When an isolated slab with 8 metal-atom layers built from bulk ferroelectric Pca21 ZrO2 in the (001) orientation (c as the polar axis, unpassivated, surface polarity assigned as cleaved) is calculated with PBEsol on r2SCAN+rVV10 geometries (remark: not checked against measurements; the film left that phase as it relaxed, and what it became depends on the search), the surface excess energy per unit area relative to the parent crystal, averaged over both sides is 1.317 J/m² and the E_vac at the face with positive polarisation charge referenced to E_vac at the face with negative polarisation charge is 0.00 eV. We ran one-shot HSE06 on r2SCAN+rVV10 orbitals and geometries on a free-standing (001) film of 4 cation layers cut from tetragonal (P42/nmc) HfO2 (indexed on a 3.6 × 3.6 × 5.2 Å cell, with 2 × (O replaced by 2 F) on each face per 25 Å² cell) (remark: not checked against measurements; the film left that phase as it relaxed, and what it became depends on the search) and found that its surface excess energy per unit area, averaged over the top and bottom surfaces and referenced to the crystal and free HF and H2O at 0 K is -1.437 J/m² and its formation energy relative to bulk monoclinic P21/c and gas-phase HF and H2O at 0 K is -414.4 meV per cation.